Task: estimate the r²SCAN (VASP) result for Zr on Si's site at the triple Shockley stacking fault (5,3) on (0001) in SiC [P63mc] (4H polytype, Zhdanov numbers counted towards the Si face, charge 0, relative to its cubic site in the bulk) (remark: not checked against measurements).
Answer: relative defect energy ΔE at a cubic (k) site 0.9 Å from the fault mid-plane towards the anion-polar face 0.212 eV, site energy at 1.6 Å from the fault center toward the cation face (hexagonal stacking) 0.246 eV, relative defect energy ΔE at a cubic (k) site 3.5 Å from the fault mid-plane towards the anion-polar face 0.222 eV, relative energy of the site with local cubic stacking 4.1 Å from the fault midplane on the cation-face side 0.013 eV and site energy at 14.2 Å from the fault center toward the cation face (hexagonal stacking) 0.252 eV

Q: What does CCSD(T)//ωB97X-D3(BJ) give for the CoCl₂⁺ + NH₃ + 2e⁻ channel in electron ionization of gas-phase CoCl₂(NH₃) (remark: not checked against measurements)?
A: The reaction threshold energy from thermochemistry at 0 K is 11.75 eV.

Q: What does LDA give for B-doped wurtzite AlN with B on 8.33% of cation sites, confined to alternate (0001) planes (Al₄₄B₄N₄₈ periodic cell, no epitaxial constraint, relaxed lattice) (remark: the same calculation in HSE06 missed its lab check)?
A: The calculated VBM–CBM gap (counting any defect levels) is 4.45 eV.

Q: What does HSE06 give for the H–vacancy complex (Hᵢ–V(In)) in cubic In₂O₃ (lowest-energy configuration for each charge state) (remark: not checked against measurements)?
A: The E_f(strained) − E_f(unstrained) for q = -2 at EF = E_VBM, hydrostatic ΔV/V0 = -1.5% is 46 meV, the E_f(strained) − E_f(unstrained) for q = -2 at EF = E_VBM, hydrostatic ΔV/V0 = +1.5% is -66 meV, the formation energy relative to the unstrained crystal at -2% biaxial strain in the (001) plane, most stable orientation, defect charge -2, Fermi energy at the valence band edge is -134 meV, the formation energy relative to the unstrained crystal at +2% biaxial strain in the (001) plane, most stable orientation, defect charge -2, Fermi energy at the valence band edge is -260 meV, the E_form(ε = -1%) − E_form(ε = 0), uniaxial σ ∥ [110], q = -2, EF = EV, lowest-energy orientation is -46 meV and the E_form(ε = +1%) − E_form(ε = 0), uniaxial σ ∥ [110], q = -2, EF = EV, lowest-energy orientation is -42 meV.

Task: estimate the HSE06 result for the H–Ga complex (Hᵢ–Ga(Sn)) in tetragonal rutile SnO₂ (lowest-energy configuration for each charge state) (remark: not checked against measurements).
Answer: relaxation volume in charge state 0 -2.1 Å^3, rate of change of formation energy with (001) in-plane biaxial tensile strain at charge 0 -3 meV/%, strain derivative of the defect formation energy for uniaxial stress along [100] (tensile strain positive), charge state 0, minimum over defect orientations -23 meV/% and strain derivative of the defect formation energy for uniaxial stress along [100] (tensile strain positive), charge state 0, maximum over defect orientations 22 meV/%

Q: What does LAK on r²SCAN geometries give for a Zn atom (bonded to 4 O; 2.92 Å from the defect) at an O vacancy holding two H (charge +2; as one H on metal and a hydroxyl; the missing O was bonded to 1 In and 3 Zn; nearest metals Zn at 1.7 Å, Zn at 2.2 Å, Zn at 2.2 Å, In at 2.5 Å and Zn at 3.0 Å) in a-InGaZnO (In:Ga:Zn = 2:1:3) (remark: such values missed their lab check; a learned potential made the glass)?
A: The electric quadrupole interaction constant C_Q(⁶⁷Zn) is -18.1 MHz.

Q: What does PBEsol give for polar orthorhombic (Pca21) Hf0.75Zr0.25O2 with Ba on 3.12% of the cation sites and compensating vacancies on 1.56% of the O sites (stress-free, one quasi-random Hf23Zr8BaO63 cell) (remark: not checked against measurements)?
A: The lattice constant a is 5.256 angstrom, the unit-cell dimension along the b axis is 5.028 angstrom and the c is 5.076 angstrom.

Q: What does rev-vdW-DF2 give for the surface reaction AlClI_ads → AlI_ads + Cl_ads on NiAl(110), Al/Ni termination?
A: The Al-Cl bond length in the transition state (breaking bond) is 3.10 angstrom, the magnitude of the TS imaginary frequency with the slab atoms held fixed is 37 cm^-1, the total net Bader charge of the adsorbed species in the TS geometry is 0.04 e and the ZPVE correction to the forward barrier height is -0.01 eV.